{"compound": "AlP model cluster AlCl2(H2O)-PH2 at the third transition state of its aluminum–phosphorus bond cleavage by HCl in aqueous medium", "system": "3 further explicit waters, etchant at 1 mol/L, its parts already together, a path on which the metal first binds the new group; at this point: Al-P breaks", "method": "B3LYP-D4/C-PCM", "length of the Al–P bond to the leaving group [Å]": 3.121, "abs(ν_imag) [cm⁻¹]": 54}